Simulation summary

AsPO$_{5}$ in P2$_{1}$2$_{1}$2$_{1}$ | DFT (r2SCAN) (remark: signs depend on the cell's orientation) | Pockels coefficient (r63): -0.37 pm/V | Pockels coefficient (r52): 0.23 pm/V | Pockels coefficient (r41): 0.09 pm/V
HoWO$_{4}$Cl in C2/m | DFT (r2SCAN) | highest polar longitudinal frequency: 1009 cm-1